Simulation summary

| Crystal | Symmetry | System | Method | Remark | Result |
|---|---|---|---|---|---|
| Sc3InB2N6 | Amm2 | - | PET-MAD-S 1.6 (machine-learned potential) | - | lowest q = 0 optical phonon frequency ν_opt (minus sign if imaginary) -587.7 1/cm |
| Y6As2Sb3Bi | C2/m | - | PET-OMAD-S (machine-learned potential) | - | lowest q = 0 optical phonon frequency ν_opt (minus sign if imaginary) 50.25 1/cm |
| GaNiSc2 | P4/mmm | - | GGA-PBEsol | - | lowest q = 0 optical phonon frequency ν_opt (minus sign if imaginary) 104.9 1/cm |
| Al2PdRhFe2Ti2 | P-4m2 | - | PET-OMat-S (machine-learned potential) | - | lowest q = 0 optical phonon frequency ν_opt (minus sign if imaginary) 139.0 1/cm |
| MoNbB | Cmcm | - | PET-OMat-S (machine-learned potential) | - | lowest q = 0 optical phonon frequency ν_opt (minus sign if imaginary) 151.5 1/cm |
| In6NiCo | P4/mmm | - | PET-OMat-S (machine-learned potential) | - | lowest q = 0 optical phonon frequency ν_opt (minus sign if imaginary) -28.70 1/cm |
| NiSeTe | P213 | - | GGA-PBEsol | - | lowest q = 0 optical phonon frequency ν_opt (minus sign if imaginary) 83.52 1/cm; reflectance R at λ = 589 nm 65.02 %; index of refraction at 589 nm 2.794; imaginary part of the refractive index at 589 nm 4.190; index of refraction at 193 nm 1.685; imaginary part of the refractive index at 193 nm 1.689 |
| Ag4FeSc5 | P4/mmm | - | GGA-PBEsol | - | lowest q = 0 optical phonon frequency ν_opt (minus sign if imaginary) 47.23 1/cm |
| Zr2TiC2 | Immm | - | HSE | - | lowest q = 0 optical phonon frequency ν_opt (minus sign if imaginary) 210.8 1/cm |
| NiCrY2Ge4 | Amm2 | - | SevenNet-0 (machine-learned potential) | not the ground state | lowest q = 0 optical phonon frequency ν_opt (minus sign if imaginary) -52.21 1/cm |
| FeSc2Si2 | Immm | - | GGA-PBEsol | - | lowest q = 0 optical phonon frequency ν_opt (minus sign if imaginary) 136.0 1/cm |
| PbSnInMg | P4mm | - | GGA-PBEsol | - | lowest q = 0 optical phonon frequency ν_opt (minus sign if imaginary) 33.08 1/cm |
| Sn2Cd2La3 | Immm | - | MACE-MPA-0 (machine-learned potential) | - | lowest q = 0 optical phonon frequency ν_opt (minus sign if imaginary) 29.57 1/cm |
| GdAgO2 | P63/mmc | - | SevenNet-l3i5 (machine-learned potential) | - | lowest q = 0 optical phonon frequency ν_opt (minus sign if imaginary) 24.74 1/cm |
| CS14 | R-3m | at 3 GPa | HSE06+D3(BJ) | - | lowest q = 0 optical phonon frequency ν_opt (minus sign if imaginary) 38.11 1/cm |
| IrMo8 | I4/mmm | - | PET-OMat-S (machine-learned potential) | - | lowest q = 0 optical phonon frequency ν_opt (minus sign if imaginary) 79.43 1/cm |